Q: What does RPBE//rev-vdW-DF2 give for the dissociation of adsorbed CH₂C(O)CHC(C)O into adsorbed CHC(O)CHC(C)O and H on Rh(211)?
A: The energy barrier for the surface reaction from the adsorbed initial state is 1.09 eV.

Q: What does RPBE//rev-vdW-DF2 give for the elementary step MoOCl₄* → MoCl₄* + O* on H-covered Mo(110) with 5.3 preadsorbed H atoms per nm² (1.12 nm² cell) (remark: an adsorbed state may be short-lived; it may split as it lands; the saddle has no imaginary mode on a rigid slab; the top lies below the separated reactants or products)?
A: The energy barrier for the surface reaction from the adsorbed initial state is -0.03 eV.

Q: What does optB88-vdW//rev-vdW-DF2 give for the dissociation of adsorbed CHCHC(O)CHCCHC into adsorbed CCHC(O)CHCCHC and H on Ru(0001) (remark: the same calculation in rev-vdW-DF2 missed its lab check)?
A: The energy barrier for the surface reaction from the adsorbed initial state is 0.29 eV.